DFT results

| compound | case | functional | remark | energy relative to 0.5 rutile TiO2 + 0.5 rutile SnO2 [meV per formula unit] |
|---|---|---|---|---|
| superlattice of alternating rutile TiO2 and SnO2 layers in the (101) orientation | 1:1 cation layers per repeat, no external stress | HSE06 on r2SCAN+rVV10 geometries | not checked against measurements | 114.2 |